crystal & space group & method & magnetic moment per atom [μ_B/atom] \\
\hline
InCuLa & #189 & PBEsol & 0.0 \\